Computed values

At the LC-ωPBE-D3(BJ)/SMD//B3LYP-D4 level, Si–O bond scission in aqueous SiH2(GeH3)-OH, a molecular model of SiGe, by H2O with the aid of H3PO4 (associative pathway, 3 additional explicit waters, etchant concentration 1 mol/L) (remark: this method missed its lab check) shows a G(reactant complex) − G(separated reactants) at 25 °C of 17.7 kJ/mol, a free energy of the adduct intermediate relative to the isolated reactants at 25 °C of 56.1 kJ/mol and a Gibbs free energy change from the separated reactants to the product complex at 25 °C of 16.9 kJ/mol.
According to r²SCAN-D4/SMD//B3LYP-D4, F⁻-mediated splitting of GeH2(SiH3)-SiH3 (SiGe model cluster) at its Ge–Si bond under aqueous conditions (microsolvated by 2 additional H2O, c(etchant) = 1 mol/L, direct path without an adduct) (remark: this method missed its lab check) has a G(reactant complex) − G(separated reactants) at 25 °C of 34.2 kJ/mol, a Gibbs energy of the first transition state relative to the separated reactants (Ge-F forms, Ge-O forms and Ge-Si breaks, 25 °C) of 159.0 kJ/mol, a Gibbs free energy change from the separated reactants to the bond-cleaved intermediate bearing a new group on the central atom at 25 °C of 152.5 kJ/mol, a Gibbs free energy change from the isolated reactants to the second transition state (hydrogen transfer) at 25 °C of 144.7 kJ/mol and a Gibbs free energy change from the separated reactants to the product complex at 25 °C of 46.6 kJ/mol.
At the LC-ωPBE-D3(BJ)/SMD//B3LYP-D4 level, Zn-Se bond oxidation in an aqueous medium with H2O2 as the oxidizing agent (ZnSe represented by a Zn(OH)(H2O)2-SeH cluster) (microsolvated by 3 additional H2O, c(etchant) = 1 mol/L, oxidation in multiple steps) (remark: this method missed its lab check; includes the metal's uptake of water; the metal may hold too few waters) shows a G(reactant complex) − G(separated reactants) at 25 °C of -3.4 kJ/mol, a G(TS1) − G(separated reactants) for Zn–O formation at 25 °C of 36.4 kJ/mol, a ΔG of the intermediate vs. separated reactants (bond intact, new ligand other than H2O on the metal, 25 °C) of -2.8 kJ/mol, a relative Gibbs energy of TS2 at 25 °C (forming Se–O, breaking Zn–Se and O–O, transferring H, separated reactants = 0) of 139.0 kJ/mol and a Gibbs free energy change from the separated reactants to the product complex at 25 °C of -161.4 kJ/mol.
According to LC-ωPBE-D3(BJ)/SMD//B3LYP-D4, the aqueous-phase reaction of two molecules of HF with the low-k SiCOH model cluster Si(OSiH3)2(OH)–CH3 that breaks the Si–C bond (extra explicit H2O: 3, etchant: 1 mol/L, preassociated, mechanism: associative) (remark: this method missed its lab check) has a G(reactant complex) − G(separated reactants) at 25 °C of 30.7 kJ/mol, a G_rel of the Si–F bond-forming, H-transfer transition state TS1 (25 °C, zero at separated reactants) of 80.7 kJ/mol, a free energy of the adduct intermediate relative to the isolated reactants at 25 °C of 62.0 kJ/mol, a G(TS2) − ΣG(isolated reactants) for Si–C breaking with 2 H transfers at 25 °C of 177.4 kJ/mol and a Gibbs free energy change from the separated reactants to the product complex at 25 °C of -71.0 kJ/mol.
At the PBE0-D3(BJ)/SMD//B3LYP-D4 level, the aqueous cleavage of the Zr-O bond of ZrF3-OZr(OH)3 (a cluster model of ZrO2) by acid hydrolysis with H3O⁺ (3 further explicit waters, etchant at 1 mol/L, hydrolysis) (remark: this method missed its lab check; includes the metal's uptake of water; the metal may hold too few waters; forms with a further bridge, which can be much lower, were left out) shows a G(reactant complex) − G(separated reactants) at 25 °C of -93.4 kJ/mol.
At the PBE0-D3(BJ)/SMD//B3LYP-D4 level, Ge–Si bond scission in aqueous Ge(OH)3-SiH3, a molecular model of SiGe, by H2O with the aid of H3PO4 (microsolvated by 3 additional H2O, c(etchant) = 1 mol/L, direct path without an adduct) (remark: this method missed its lab check) shows a G(reactant complex) − G(separated reactants) at 25 °C of 9.1 kJ/mol, a transition-state free energy at 25 °C for germanium–oxygen bond formation, germanium–silicon bond cleavage and 3 hydrogen transfers, referenced to infinitely separated reactants of 171.9 kJ/mol and a Gibbs free energy change from the separated reactants to the product complex at 25 °C of 2.5 kJ/mol.
According to LC-ωPBE-D3(BJ)/SMD//B3LYP-D4, the aqueous oxidation of the Si-Si bond of SiH-Si at a corner of a ten-atom cage cut from silicon and capped with H, as on a (111) face (a cluster model of silicon) by H2SO5 (3 further explicit waters, etchant at 1 mol/L, its parts already together, one-step oxidation) (remark: this method missed its lab check) has a G(reactant complex) − G(separated reactants) at 25 °C of 22.4 kJ/mol, a Gibbs free energy of activation from the separated reactants, 2 × Si–O formed, Si–Si and O–O broken, 2 H transferred, T = 25 °C of 159.9 kJ/mol and a Gibbs free energy change from the separated reactants to the product complex at 25 °C of -438.6 kJ/mol.
At the r²SCAN-D4/SMD//B3LYP-D4 level, the aqueous cleavage of the Si-F bond of Si(SiH3)3-F (a cluster model of silicon after a halogen's etch) by water (2 further explicit waters, in pure water, associative path) (remark: this method missed its lab check) shows a G(reactant complex) − G(separated reactants) at 25 °C of 21.2 kJ/mol, a G(TS1) − G(separated reactants) for Si–O formation at 25 °C of 66.8 kJ/mol, a relative Gibbs energy of intermediate 1 (adduct, 25 °C, separated reactants = 0) of 61.2 kJ/mol, a Gibbs free energy of the second intermediate (adduct) relative to the separated reactants at 25 °C of 65.9 kJ/mol, a free energy of TS3 with respect to the isolated reactants at 25 °C for Si–F bond cleavage with 2 hydrogen transfers of 66.9 kJ/mol and a Gibbs free energy change from the separated reactants to the product complex at 25 °C of 22.2 kJ/mol.
According to DLPNO-CCSD(T)/CBS//B3LYP-D4 plus ωB97M-V/SMD solvation, the aqueous cleavage of the Si-N bond of SiF3-NHSiH3 (a cluster model of silicon nitride) by F⁻ (2 further explicit waters, etchant at 1 mol/L, associative path) (remark: this method missed its lab check) has a G(reactant complex) − G(separated reactants) at 25 °C of 15.0 kJ/mol, a G(TS1) − G(separated reactants) for Si–F formation at 25 °C of 16.8 kJ/mol, a relative Gibbs energy of intermediate 1 (adduct, 25 °C, separated reactants = 0) of -48.5 kJ/mol, a Gibbs free energy of the second intermediate (adduct) relative to the separated reactants at 25 °C of -4.0 kJ/mol, a Gibbs free energy of TS3 (2 H transfers) relative to the separated reactants at 25 °C of 13.1 kJ/mol and a free energy of adduct intermediate IM3 with respect to the isolated reactants at 25 °C of -60.7 kJ/mol.
According to DLPNO-CCSD(T)/CBS//B3LYP-D4 plus ωB97M-V/SMD solvation, the reaction of OH⁻ with SiF3-CH2OH in water that breaks the Si-C bond (cluster model of an as-made or post-plasma low-k film) (associative pathway, 3 additional explicit waters, etchant concentration 1 mol/L) (remark: this method missed its lab check) has a G(reactant complex) − G(separated reactants) at 25 °C of 9.6 kJ/mol, a G_rel of the Si–O bond-forming, H-transfer transition state TS1 (25 °C, zero at separated reactants) of 21.6 kJ/mol, a free energy of the adduct intermediate relative to the isolated reactants at 25 °C of -72.1 kJ/mol, a ΔG of TS2 relative to the separated reactants (Si–O formation, Si–C cleavage and H transfer, 25 °C) of 75.9 kJ/mol and a Gibbs free energy change from the separated reactants to the product complex at 25 °C of -180.6 kJ/mol.
At the PBE0-D3(BJ)/SMD//B3LYP-D4 level, the aqueous cleavage of the Si-O bond of Si(OSiH3)F2-OSiH3 (a cluster model of SiO2) by F⁻ (4 further explicit waters, etchant at 1 mol/L, associative path) (remark: this method missed its lab check) shows a G(reactant complex) − G(separated reactants) at 25 °C of 23.7 kJ/mol, a G(TS1) − G(separated reactants) for Si–F formation at 25 °C of 25.2 kJ/mol, a relative Gibbs energy of intermediate 1 (adduct, 25 °C, separated reactants = 0) of -4.1 kJ/mol, a Gibbs free energy of TS2 (Si–O bond formation) relative to the separated reactants at 25 °C of 21.5 kJ/mol, a Gibbs free energy of the second intermediate (adduct) relative to the separated reactants at 25 °C of 12.3 kJ/mol and a Gibbs free energy of TS3 (3 H transfers) relative to the separated reactants at 25 °C of 41.6 kJ/mol.
At the ωB97M-V/SMD//B3LYP-D4 level, the aqueous cleavage of the Si-Sb bond of SiH2(OH)-SbH2 (a cluster model of antimony-doped silicon) by HF with H3O⁺ (extra explicit H2O: 3, etchant: 1 mol/L, preassociated, mechanism: associative) (remark: this method missed its lab check) shows a G(reactant complex) − G(separated reactants) at 25 °C of 18.8 kJ/mol, a G_rel of the Si–F bond-forming, H-transfer transition state TS1 (25 °C, zero at separated reactants) of 67.5 kJ/mol, a free energy of the adduct intermediate relative to the isolated reactants at 25 °C of 62.5 kJ/mol, a ΔG(separated reactants → TS2) for Si–Sb bond cleavage with transfer of hydrogen at 25 °C of 71.2 kJ/mol and a Gibbs free energy change from the separated reactants to the product complex at 25 °C of -75.6 kJ/mol.
At the r²SCAN-D4/SMD//B3LYP-D4 level, aqueous-phase scission of the titanium–oxygen bond in TiF3-OTi(OH)3 (a molecular model for TiO2) by HF (3 additional explicit waters, etchant concentration 1 mol/L, via initial coordination of the entering group to the metal) (remark: this method missed its lab check; includes the metal's uptake of water; the metal may hold too few waters; forms with a further bridge, which can be much lower, were left out) shows a G(reactant complex) − G(separated reactants) at 25 °C of -40.3 kJ/mol, a G_rel of the Ti–F bond-forming, H-transfer transition state TS1 (25 °C, zero at separated reactants) of -12.0 kJ/mol, a Gibbs free energy at 25 °C of intermediate Int1 (after the metal binds a new ligand other than water, before bond cleavage) referenced to the infinitely separated reactants of -75.7 kJ/mol, a Gibbs free energy change from the isolated reactants to the second transition state (hydrogen transfer) at 25 °C of -40.5 kJ/mol, a ΔG(IM2) relative to isolated reactants (bond unbroken, new metal-bound group other than H₂O, T = 25 °C) of -46.0 kJ/mol and a Gibbs free energy of TS3 (Ti-O bond cleavage) relative to the separated reactants at 25 °C of -23.0 kJ/mol.
At the r²SCAN-D4/SMD//B3LYP-D4 level, oxidation in aqueous solution of the Si-Si bond in SiH-Si at a corner atom of a ten-silicon-atom cage capped with H, mimicking a (111) face, by H2O2 together with HF (concerted oxidation pathway, 3 extra explicit waters, 1 mol L⁻¹ pre-associated etchant) (remark: this method missed its lab check) shows a G(reactant complex) − G(separated reactants) at 25 °C of 28.1 kJ/mol, a Gibbs free energy of activation from the separated reactants, 2 × Si–O formed, Si–Si and O–O broken, 4 H transferred, T = 25 °C of 84.3 kJ/mol and a Gibbs free energy change from the separated reactants to the product complex at 25 °C of -434.1 kJ/mol.
At the ωB97M-V/C-PCM//B3LYP-D4 level, Si–N bond cleavage by F⁻ in the silicon nitride cluster model Si(NH2)3-NH2 in aqueous solution (associative pathway, 4 additional explicit waters, etchant concentration 1 mol/L) (remark: this method missed its lab check) shows a G(reactant complex) − G(separated reactants) at 25 °C of 33.5 kJ/mol, a G(TS1) − G(separated reactants) for Si–F formation at 25 °C of 61.3 kJ/mol, a relative Gibbs energy of intermediate 1 (adduct, 25 °C, separated reactants = 0) of 50.8 kJ/mol, a Gibbs free energy change from the isolated reactants to the second transition state (hydrogen transfer) at 25 °C of 57.4 kJ/mol, a Gibbs free energy of the second intermediate (adduct) relative to the separated reactants at 25 °C of 37.6 kJ/mol and a free energy of adduct intermediate IM3 with respect to the isolated reactants at 25 °C of 38.3 kJ/mol.
According to r²SCAN-D4/SMD//B3LYP-D4, Hf–N bond cleavage in Hf(OH)3-NHHf(OH)3 (a cluster model of an oxidized hafnium nitride surface) by H3PO4 in aqueous solution (3 additional explicit waters, etchant concentration 1 mol/L, via initial coordination of the entering group to the metal) (remark: this method missed its lab check; includes the metal's uptake of water; the metal may hold too few waters; forms with a further bridge, which can be much lower, were left out) has a G(reactant complex) − G(separated reactants) at 25 °C of -177.3 kJ/mol, a G(TS1) − G(separated reactants) for Hf–O formation at 25 °C of -162.1 kJ/mol, a Gibbs free energy at 25 °C of intermediate Int1 (after the metal binds a new ligand other than water, before bond cleavage) referenced to the infinitely separated reactants of -208.5 kJ/mol, a Gibbs free energy of TS2 (Hf–O bond formation) relative to the separated reactants at 25 °C of -182.7 kJ/mol and a ΔG(IM2) relative to isolated reactants (bond unbroken, new metal-bound group other than H₂O, T = 25 °C) of -224.6 kJ/mol.
At the PBE0-D3(BJ)/SMD//B3LYP-D4 level, the aqueous cleavage of the Ge-Ge bond of GeH2-Ge on an edge of a ten-atom cage cut from germanium and capped with H, as on a (100) face (a cluster model of germanium) by F⁻ (microsolvated by 3 additional H2O, c(etchant) = 1 mol/L, direct path without an adduct) (remark: this method missed its lab check) shows a G(reactant complex) − G(separated reactants) at 25 °C of 30.3 kJ/mol, a first-intermediate Gibbs energy relative to separated reactants, with the bond cleaved and a new group on the center at 25 °C of 134.5 kJ/mol, a ΔG(IM2) relative to isolated reactants (bond cleaved, new group on central atom, T = 25 °C) of 140.7 kJ/mol, a ΔG(isolated reactants → TS3) at 25 °C with Ge-F bond breaking and H transfer in TS3 of 159.4 kJ/mol and a Gibbs free energy change from the separated reactants to the product complex at 25 °C of 101.4 kJ/mol.
At the r²SCAN-D4/SMD//B3LYP-D4 level, the aqueous-phase H3PO4 attack that cleaves the Ti–O bond of the Ti-silicate model cluster Ti(OSiH3)2(OH)-OSiH3 (3 additional explicit waters, etchant concentration 1 mol/L, via initial coordination of the entering group to the metal) (remark: this method missed its lab check; includes the metal's uptake of water; the metal may hold too few waters; forms with a further bridge, which can be much lower, were left out) shows a G(reactant complex) − G(separated reactants) at 25 °C of -7.3 kJ/mol, a G(TS1) − G(separated reactants) for Ti–O formation at 25 °C of 23.0 kJ/mol, a Gibbs free energy at 25 °C of intermediate Int1 (after the metal binds a new ligand other than water, before bond cleavage) referenced to the infinitely separated reactants of -32.0 kJ/mol, a ΔG(IM2) relative to isolated reactants (bond unbroken, new metal-bound group other than H₂O, T = 25 °C) of -11.2 kJ/mol and a Gibbs free energy change from the separated reactants to the product complex at 25 °C of -6.4 kJ/mol.
According to ωB97M-V/SMD//B3LYP-D4, the cleavage of the Si–N bond of the silicon nitride cluster model Si(OH)3-NH2 by HF in aqueous solution (A-type (associative) path, +1 explicit H2O, 1 M etchant) (remark: this method missed its lab check) has a G(reactant complex) − G(separated reactants) at 25 °C of 11.9 kJ/mol, a G(TS1) − G(separated reactants) for Si–F formation at 25 °C of 31.1 kJ/mol, a free energy of the adduct intermediate relative to the isolated reactants at 25 °C of -53.2 kJ/mol, a ΔG‡(TS2) with respect to the separated reactants for Si–N bond scission at 25 °C of -36.1 kJ/mol and a Gibbs free energy change from the separated reactants to the product complex at 25 °C of -48.4 kJ/mol.
At the r²SCAN-D4/SMD//B3LYP-D4 level, Si–N bond cleavage in Si(CH2SiH3)(OH)2-NHSiH3 (SiCN cluster model) by HO2⁻ in aqueous solution with the anion's O–O bond left intact (associative pathway, 3 additional explicit waters, etchant concentration 1 mol/L) (remark: this method missed its lab check) shows a G(reactant complex) − G(separated reactants) at 25 °C of -15.6 kJ/mol, a G(TS1) − G(separated reactants) for Si–O formation at 25 °C of 28.2 kJ/mol, a relative Gibbs energy of intermediate 1 (adduct, 25 °C, separated reactants = 0) of 19.3 kJ/mol, a Gibbs free energy change from the isolated reactants to the second transition state (hydrogen transfer) at 25 °C of 37.0 kJ/mol, a Gibbs free energy of the second intermediate (adduct) relative to the separated reactants at 25 °C of 17.9 kJ/mol and a ΔG(isolated reactants → TS3) at 25 °C with Si-N bond breaking and H transfer in TS3 of 23.4 kJ/mol.